First-principles data

[r2SCAN+rVV10] Sb3Br2F16 [C2/c]: magnetisation = 0.035 T